non-crystalline In-Ga oxide of metal composition In:Ga = 1:2, Ga atom (bonded to 5 O; to 4 O without the defect; 3.86 Å from the defect) at an O vacancy holding one H (charge +1; as H on metal; the missing O was bonded to 3 Ga; nearest metals Ga at 1.7 Å, Ga at 1.9 Å, Ga at 2.2 Å, In at 3.2 Å and Ga at 3.7 Å) | HSE06 on r²SCAN geometries (remark: such values missed their lab check; a learned potential made the glass; includes a lasting rearrangement of the glass; the sign means little, as η is near 1) | quadrupole coupling C_Q of ⁷¹Ga: -18.9 MHz
a-InGaZnO (In:Ga:Zn = 5:1:6), O atom (bonded to 2 In and 1 Ga at 1.83 to 2.10 Å), defect-free quenched configuration #5 | r²SCAN with semicore states (remark: such values missed their lab check; a learned potential made the glass) | quadrupole coupling C_Q of ¹⁷O: 4.53 MHz
unpassivated silicon (100) in the p(2×2) tilted-dimer structure, N atom (bonded to 2 C and Hf; one of 2 alike) of intact adsorbed Hf(NEtMe)4, surface concentration Γ = 0.42 nm⁻² | PBEsol ΔSCF on r²SCAN+rVV10 geometries (remark: not checked against measurements) | core-level N 1s binding-energy shift (relative to N bonded to 2 C and Hf in gaseous Hf(NEtMe)4): 0.22 eV
gaseous SeS2, name: selenium disulfide | binary-encounter-Bethe (BEB) theory on G0W0 levels//ωB97X-D3(BJ) (remark: not checked against measurements; spin-contaminated) | total electron-impact ionization cross section at 10 eV: 0.0905 Å² | total electron-impact ionization cross section at 12 eV: 1.19 Å² | total electron-impact ionization cross section at 15 eV: 3.17 Å² | total electron-impact ionization cross section at 20 eV: 6.16 Å² | total electron-impact ionization cross section at 30 eV: 9.78 Å² | total electron-impact ionization cross section at 50 eV: 12.0 Å²
tetragonal rutile stannic oxide, N-Sb pair (N_{O}–Sb_{Sn}), ground-state structure at each charge state q | HSE06 (remark: not checked against measurements) | relaxation volume (charge +1, Fermi level at the valence band top): -0.1 Å³ | relaxation volume (charge +1, Fermi level at the conduction band bottom): 8.7 Å³
bare CoSi2(111), ending in a Si-Co-Si trilayer, ordered monolayer of the amine C4H11N (R-NH2 → RNH2*, R = butyl), Γ = 5.47 molecules nm⁻², 2/cell | rev-vdW-DF2 (remark: this kind of calculation missed its lab check; not every molecule is bonded to the surface) | monolayer thickness (from the uncoated surface's top atom to the molecules', not counting H): 7.0 Å
Al₃Ru₂ (I4/mmm, No. 139), Os₂Al₃-type, (010)[100] shear, other stress components relaxed | r2SCAN (remark: past the first instability in r2SCAN) | shortest Ru-Al distance (among the unstrained crystal's neighbours, at the highest stress): 2.35 Å | longest Ru-Al distance (among the unstrained crystal's neighbours, at the highest stress): 3.02 Å | shortest Al-Al distance (among the unstrained crystal's neighbours, at the highest stress): 2.51 Å | longest Al-Al distance (among the unstrained crystal's neighbours, at the highest stress): 3.45 Å | shortest Ru-Ru distance (among the unstrained crystal's neighbours, at the highest stress): 3.07 Å | longest Ru-Ru distance (among the unstrained crystal's neighbours, at the highest stress): 3.07 Å
GaF₃(01-12) with a single extra GaF₃ formula unit, reaction Ga* + 3 F* + CH3OH(g) → GaF2(OCH3)(g) + HF(g) at the added Ga atom (originally bonded to 6 F), 2.01 nm² supercell | rev-vdW-DF2//r²SCAN+rVV10 (remark: r2SCAN+rVV10 missed its lab check on which materials etch) | overall reaction energy per atom removed: 2.33 eV